First-principles data

| Crystal | Space group | System | Functional | Remark | Result |
|---|---|---|---|---|---|
| NiCdC$_{6}$N$_{6}$ | Fm$\bar{3}$m, #225 | - | MACE-MPA-0 (machine-learned potential) | - | ΔE$_{f}$ 0.40 eV per atom |
| Cd₅SSeTe₃ | R3m, no. 160 | R3m-ordered, unlike-pair fraction 29% | HSE06 | doubtful: it includes the strain energy of another functional's geometry | total energy with respect to the R3m configuration with 14% unlike-atom pairs 1.197 meV/atom |
| CaGaPb | P6$_{3}$/mmc, #194 | - | PBEsol | - | N(E) within ~0.4 eV of E$_{F}$ 0.170 states/eV per atom |
| WV3S2Se6 | P3m1 | on the lattice of WMo3S2Se6 | r2SCAN+rVV10 | - | mean nearest-neighbor separation 2.456 Å; average distance from the V site to its 6 nearest neighbors 2.447 Å |
| SnSe | P$\bar{6}$m2, #187 | - | HSE06 | - | N(E) within ~0.2 eV of E$_{F}$ 0.202 states/eV per atom; mean magnitude of the group velocity on the Fermi surface 7.387 10⁵ m/s |
| Ti$_{2}$TaSi$_{3}$ | Cmmm, #65 | - | r2SCAN | - | N(E) within ~0.2 eV of E$_{F}$ 0.585 states/eV per atom |
| RhAgP$_{2}$O$_{8}$ | C2/m, #12 | +1% biaxial strain parallel to (001) | r2SCAN | - | longest O–X distance (X = first-shell neighbor) 1.567 Å; (001) out-of-plane strain -0.874 % |
| kyanite (Al$_{2}$SiO$_{5}$) | - | -2.4% biaxial strain parallel to (100) | rigid-ion Morse (force field) | - | E(ε) − E(0) 13.96 meV/atom; average of the two in-plane principal stresses (tension taken as positive) -10.54 GPa |